Simulation summary

DFT (r2SCAN) gives an O atom (bonded to 1 In and 2 Ga at 1.82 to 2.10 Å) (the higher in coupling of 2 such) in InGaZnO4 in a low-density amorphous state at 4.75 g/cm³ (quenched structure 4, no defects) (remark: such values missed their lab check; a learned potential made the glass) a ¹⁷O C_Q of 5.47 MHz and a η (EFG) of 0.14. LAK on r2SCAN geometries gives an O atom (bonded to 3 In and 1 Ga; 3.71 Å from the defect) at interstitial H (charge -1; as a hydroxyl; nearest metals Ga at 2.4 Å, Ga at 2.6 Å, Zn at 2.6 Å, In at 2.7 Å and In at 2.8 Å) in a-InGaZnO (In:Ga:Zn = 5:1:3) (remark: such values missed their lab check; a learned potential made the glass; it may ionize in a larger cell; metals trap two of the electrons, and in HSE06 such forms are almost never as stable as charge +1; includes a lasting rearrangement of the glass) a ¹⁷O C_Q of 2.17 MHz. HSE06 on r2SCAN geometries predicts that an O atom (bonded to 3 In; 2.76 Å from the defect) at interstitial H (charge -1; as H on metal; nearest metals In at 1.9 Å, In at 2.0 Å, In at 2.9 Å, In at 3.1 Å and In at 3.1 Å) in In2O3 with an amorphous structure (remark: such values missed their lab check; a learned potential made the glass; usually not the lowest form at this charge) has a ¹⁷O C_Q of 5.50 MHz. DFT (r2SCAN) gives an O atom (bonded to 2 In and 1 Ga at 1.82 to 2.08 Å) in amorphous In-Ga-Zn oxide (In:Ga:Zn = 4:1:1) (defect-free, quenched sample 2) (remark: such values missed their lab check; a learned potential made the glass) a ¹⁷O C_Q of 3.84 MHz and a η (EFG) of 0.42. LAK on r2SCAN geometries predicts that an O atom (bonded to 1 Ga and 2 Zn at 1.86 to 2.00 Å) in amorphous Ga-Zn oxide (Ga:Zn = 1:2) (defect-free, quenched sample 2) (remark: such values missed their lab check; a learned potential made the glass; the sign means little, as η is near 1) has a ¹⁷O C_Q of 4.25 MHz. LAK on r2SCAN geometries gives an O atom (bonded to 1 In and 3 Zn at 1.97 to 2.19 Å) (the lower in coupling of 2 such) in a-InGaZnO (In:Ga:Zn = 1:1:4) (quenched structure 2, no defects) (remark: such values missed their lab check; a learned potential made the glass) a ¹⁷O C_Q of -2.55 MHz. LAK on r2SCAN geometries predicts that an O atom (bonded to 2 Ga and 2 Zn at 1.90 to 2.14 Å) in a-InGaZnO (In:Ga:Zn = 1:3:2) (quenched structure 1, no defects) (remark: such values missed their lab check; a learned potential made the glass) has a ¹⁷O C_Q of -2.89 MHz. HSE06 on r2SCAN geometries predicts that an O atom (bonded to 1 In and 2 Ga at 1.84 to 2.17 Å) in a-InGaZnO (In:Ga:Zn = 2:2:1) (quenched structure 7, no defects) (remark: such values missed their lab check; a learned potential made the glass) has a ¹⁷O C_Q of 5.58 MHz. HSE06 on r2SCAN geometries gives an O atom (bonded to 1 In and 2 Ga at 1.84 to 2.22 Å) in a-InGaZnO (In:Ga:Zn = 2:3:1) (quenched structure 2, no defects) (remark: such values missed their lab check; a learned potential made the glass) a ¹⁷O C_Q of 5.83 MHz. LAK on r2SCAN geometries predicts that an O atom (bonded to 3 In and 1 Ga; 2.96 Å from the defect) at an O vacancy (charge +2; the missing O was bonded to 3 In; nearest metals In at 2.3 Å, In at 2.5 Å, In at 2.6 Å, In at 2.6 Å and Ga at 3.5 Å) in amorphous In-Ga mixed oxide with a molar In-to-Ga ratio of 3:1 (remark: such values missed their lab check; a learned potential made the glass) has a ¹⁷O C_Q of -2.15 MHz. DFT (r2SCAN) gives an O atom (bonded to 2 In and 1 Ga; 2.76 Å from the defect) at interstitial H (charge +1; as a hydroxyl; nearest metals Zn at 2.5 Å, In at 2.5 Å, Zn at 2.7 Å, In at 2.8 Å and Ga at 3.5 Å) in amorphous In-Ga-Zn oxide (In:Ga:Zn = 3:1:2) (remark: such values missed their lab check; a learned potential made the glass; includes a lasting rearrangement of the glass) a ¹⁷O C_Q of 4.98 MHz and a η (EFG) of 0.31. HSE06 on r2SCAN geometries gives an O atom (bonded to 1 In, 1 Ga and 2 Zn; 2.26 Å from the defect) at an O vacancy (charge 0; the missing O was bonded to 1 Ga and 3 Zn; nearest metals Zn at 2.1 Å, Zn at 2.1 Å, Zn at 2.5 Å, Ga at 2.6 Å and Ga at 3.1 Å) in a-InGaZnO (In:Ga:Zn = 1:3:6) (remark: such values missed their lab check; a learned potential made the glass; the sign means little, as η is near 1) a ¹⁷O C_Q of 0.59 MHz. LAK on r2SCAN geometries predicts that an O atom (bonded to 2 In and 2 Zn; to 2 In and 3 Zn without the defect; 2.79 Å from the defect) at an O vacancy holding one H (charge -1; as H on metal; the missing O was bonded to 2 In and 2 Zn; nearest metals Zn at 1.8 Å, In at 2.0 Å, In at 2.3 Å, Zn at 2.4 Å and Zn at 3.3 Å) in amorphous In-Zn oxide (In:Zn = 1:3) (remark: such values missed their lab check; a learned potential made the glass; it may ionize in a larger cell; metals trap two of the electrons, and in HSE06 such forms are almost never as stable as charge +1) has a ¹⁷O C_Q of -1.96 MHz. HSE06 on r2SCAN geometries predicts that an O atom (bonded to 2 In, 1 Ga and 1 Zn at 1.87 to 2.54 Å) in a-InGaZnO (In:Ga:Zn = 2:1:1) (quenched structure 3, no defects) (remark: such values missed their lab check; a learned potential made the glass) has a ¹⁷O C_Q of 3.52 MHz.